Calculated properties

crystal  system  functional  remark  core-level C 1s binding-energy shift (relative to C bonded to H, C and N in gaseous IMe) [eV]
α-cristobalite SiO2(101) with 2.4 OSiMe3 and 2.4 OH per nm²  C atom (in a molecule with no bond to the surface; bonded to H, C and N; one of 2 alike) of intact adsorbed 1,3-dimethylimidazol-2-ylidene, coverage 0.61 per nm²  HSE06 ΔSCF on r2SCAN+rVV10 geometries  not checked against measurements; one of several forms of this termination  0.09